[DFT-r2SCAN] orthorhombic lithium selenogallate: quadrupole coupling size (Ga) = 2.41 MHz, highest NQR line (Ga) = 1.21 MHz
[DFT-r2SCAN] LiMgPdSn (space group F-43m, cubic) (remark: metallic, and in good metals electrons carry most of the heat): electronic thermal conductivity by Wiedemann Franz at 300 K = 89 W/(m K), bulk over shear modulus = 2.03, longitudinal sound speed = 4.66 km/s, transverse sound speed = 2.54 km/s, mean sound speed = 2.83 km/s, Debye temperature = 329 K, minimum lattice thermal conductivity = 0.82 W/(m K)
[r2SCAN shifted to the HSE06 gap] Ca11Fe2N10 (space group Cm): refractive index at 589 nm (along c) = 2.47, refractive index at 589 nm (perpendicular to the bc plane) = 2.75, refractive index at 589 nm (along b) = 2.83
[r2SCAN shifted to the HSE06 gap] ν-europium orthoborate: onset of direct absorption at 1 per μm = 2.85 eV, theoretical onset above band gap = 0.04 eV, onset of direct absorption at 10 per μm = 2.88 eV, direct absorption at 589 nm = 0.00 per μm, efficiency of an ideal solar cell 0.5 μm thick by direct absorption = 6.3 %
[r2SCAN+rVV10] InZr2Te4 (space group P2/m, monoclinic) (remark: metallic, and in good metals electrons carry most of the heat): bulk over shear modulus = 1.53, longitudinal sound speed = 3.04 km/s, transverse sound speed = 1.79 km/s, mean sound speed = 1.99 km/s, Debye temperature = 184 K, minimum lattice thermal conductivity = 0.36 W/(m K)
[r2SCAN+rVV10] AcInBi2 (space group P4/mmm, tetragonal): theoretical band gap with spin-orbit coupling = 0.00 eV
[r2SCAN+rVV10] C8H12CdN10O2 (space group Cc): hole mass (at 7° from [101]) = 11 m_e, hole mass (along b) = 14 m_e, hole mass (at 12° from [10−1]) = 28 m_e
[DFT-HSE06] CuMgF5 (space group P2_1/c, monoclinic): theoretical band gap = 3.72 eV
[DFT-r2SCAN] BiPdTeO6 (space group P-31c): field gradient Vzz (Bi) = 10.4 ×10²¹ V/m², field gradient's asymmetry (Bi) = 1, quadrupole coupling size (Bi) = 106 MHz, highest NQR line (Bi) = 16.2 MHz, field gradient Vzz (Te) = -3.87 ×10²¹ V/m², field gradient's asymmetry (Te) = 0.89
[DFT-r2SCAN] Y5RhAg4 (space group P4/mmm, tetragonal): volume = 23.0 Å³/atom
[DFT-r2SCAN] Ba5SrZn6 (space group Cmmm, orthorhombic): energy of formation = -0.16 eV/atom
[DFT-r2SCAN] Fe3Ir (space group P4/mmm): theoretical band gap with spin-orbit coupling = 0.00 eV
[DFT-r2SCAN] La5Mg2Al (space group I4/mmm, tetragonal): field gradient Vzz (Mg) = 0.61 ×10²¹ V/m², field gradient's asymmetry (Mg) = 0.26, quadrupole coupling size (Mg) = 2.94 MHz, highest NQR line (Mg) = 0.871 MHz, field gradient Vzz (Al) = -0.33 ×10²¹ V/m², field gradient's asymmetry (Al) = 0.00
[DFT-r2SCAN] VZnGa (space group P4/nmm, tetragonal): colour CIELAB (L*) = 82, colour CIELAB (a*) = 0.00, colour CIELAB (b*) = -4, colour CIELAB (C*) = 4
[r2SCAN with spin–orbit coupling] Ba5Zr2N6 (space group C2/c): valence spin splitting = 0.00 meV, valence spin splitting coefficient α = 0.00 eV Å, conduction spin splitting = 0.00 meV, conduction spin splitting coefficient α = 0.00 eV Å
[DFT-r2SCAN] Y3Mg2Pd3 (space group P63/mcm) (remark: metallic, and in good metals electrons carry most of the heat): bulk over shear modulus = 2.70, longitudinal sound speed = 4.00 km/s, transverse sound speed = 1.99 km/s, mean sound speed = 2.23 km/s, Debye temperature = 238 K, minimum lattice thermal conductivity = 0.57 W/(m K)
[DFT-r2SCAN] HfMnSb (space group Pnma): nearest neighbours (Mn–Sb) = 2.65 Å, nearest neighbours (Hf–Sb) = 2.90 Å
[DFT-r2SCAN] MoGaAl (space group P1, triclinic): elastic constant (C24) = 3.6 GPa, elastic constant (C25) = 4.3 GPa, elastic constant (C26) = 20.7 GPa, elastic constant (C34) = 7.9 GPa, elastic constant (C35) = -5.4 GPa, elastic constant (C36) = 26.0 GPa
[r2SCAN with spin–orbit coupling] barium diiodide (BaI2) (space group P-62m, hexagonal): valence spin splitting = 0.00 meV, conduction spin splitting = 0.00 meV
[DFT-r2SCAN] Sc6Pt13In4 (space group Im-3m, cubic): electrons per atom (filled shells, Sc 3d) = 1.7, band centre from the Fermi level (filled shells, Sc 3d) = -2.83 eV, electrons per atom (filled shells, Pt 5d) = 9.0, band centre from the Fermi level (filled shells, Pt 5d) = -3.94 eV, electrons per atom (filled shells, In 5s) = 1.3, band centre from the Fermi level (filled shells, In 5s) = -6.68 eV
[DFT-r2SCAN] NbMnGe (space group P-62m, hexagonal): states at the Fermi level per eV per atom of its element (Nb 4d) = 0.88, states at the Fermi level per eV per atom of its element (Mn 3d) = 0.62, states at the Fermi level per eV per atom of its element (Ge 4s) = 0.008, states at the Fermi level per eV per atom of its element (Ge 4p) = 0.10
[DFT-r2SCAN] Ba3CaSn3 (space group Cmcm): colour CIELAB (L*) = 75, colour CIELAB (a*) = -2, colour CIELAB (b*) = 3, colour CIELAB (C*) = 4
[DFT-r2SCAN] Ca3Pd4Sn2 (space group C2/m, monoclinic): interband ε2 (3 eV) = 6.9, interband ε2 (5 eV) = 5.6
[DFT-r2SCAN] Ca2Ag (space group C2/m, monoclinic): resistivity times mean free path along worst axis = 20.8 ×10⁻¹⁶ Ω m²